LDA predicts that ZrScZn4 in P63mc (on the lattice of ScAgZn4) has a density of states within about 0.4 eV of the Fermi level of 0.971 states/eV per atom.
r²SCAN predicts that Y2Pd12BiSb in I4/mmm has a density of states within about 0.4 eV of the Fermi level of 0.423 states/eV per atom.
GGA-PBEsol gives CoNi5O8 in F-43m, No. 216 (biaxial ε∥ = +1%, (111) plane) (remark: doubtful) a density of states within about 0.4 eV of the Fermi level of 0.478 states/eV per atom, a spin polarisation near the Fermi level of -77.26 %, a largest spin moment on one atom of 2.252 μB, an energy relative to the unstrained cell of 1.629 meV/atom and a mean in-plane stress, positive in tension of 3.022 GPa.
r2SCAN+rVV10 predicts that C14 TiCr2 has a density of states within about 0.4 eV of the Fermi level of 0.670 states/eV per atom.
vdW-DF-cx predicts that CrPd9Ag2 in P4/mmm (spins ferromagnetic) has a density of states within about 0.4 eV of the Fermi level of 1.166 states/eV per atom, a spin polarisation near the Fermi level of 24.14 % and a largest spin moment on one atom of 3.054 μB.
PBEsol+SOC predicts that Ba3Ta2CrO9 in P-3m1, No. 164 (under uniaxial strain of +2% in the [0001] direction) has a density of states within about 0.4 eV of the Fermi level of 0.171 states/eV per atom, a largest spin moment on one atom of 2.286 μB and a largest orbital moment on one atom, in size of 0.031 μB.
GGA-PBEsol predicts that BaCaPb4 in Pnma (+3% biaxial strain in the (010) plane) has a density of states within about 0.4 eV of the Fermi level of 0.547 states/eV per atom and a mean in-plane stress, positive in tension of 1.647 GPa.
HISS gives Mn2FePtNi8 in Cm (+0.8% biaxial strain in the (100) plane) a density of states within about 0.4 eV of the Fermi level of 0.196 states/eV per atom, a spin polarisation near the Fermi level of -2.65 % and a largest spin moment on one atom of 4.047 μB.
LDA predicts that Sc2Ni9Ga in P4/mmm (+2.4% biaxial strain in the (001) plane, other dimensions held) has a density of states within about 0.4 eV of the Fermi level of 1.067 states/eV per atom, a spin polarisation near the Fermi level of -9.86 % and a largest spin moment on one atom of 0.174 μB.
GGA-PBEsol predicts that Y2Pt10Zn3Ga in Amm2, No. 38 has a density of states within about 0.4 eV of the Fermi level of 0.387 states/eV per atom.
GGA-PBEsol predicts that MnPt2Pd8 in C2/m (spins alternating (001) planes) has a density of states within about 0.4 eV of the Fermi level of 1.348 states/eV per atom, a largest spin moment on one atom of 3.882 μB and an energy relative to the ferromagnetic start of -8.79 meV per Mn atom.
GGA-PBEsol gives FeNi2 in Pnma a density of states within about 0.4 eV of the Fermi level of 0.942 states/eV per atom, a spin polarisation near the Fermi level of -54.64 % and a largest spin moment on one atom of 2.674 μB.
r2SCAN+D3(BJ)-ATM+SOC gives La3Pd4Hg4 in Immm, No. 71 a density of states within about 0.4 eV of the Fermi level of 0.521 states/eV per atom.
GGA-PBEsol predicts that SrPd4O8 in R-3m, No. 166 (biaxial ε∥ = +3%, (0001) plane) (remark: doubtful: the average over energy may be far from the value at the Fermi level itself, and can even change the other way) has a density of states within about 0.4 eV of the Fermi level of 0.745 states/eV per atom.
r²SCAN gives Sc6CoNi in Fmmm a density of states within about 0.4 eV of the Fermi level of 1.274 states/eV per atom.
GGA-PBEsol gives VAu2 in Cmcm, No. 63 (biaxial ε∥ = +2.4%, (010) plane) a density of states within about 0.4 eV of the Fermi level of 0.945 states/eV per atom, a largest spin moment on one atom of 1.945 μB, an energy relative to the unstrained cell of 18.49 meV/atom and a mean in-plane stress, positive in tension of 7.154 GPa.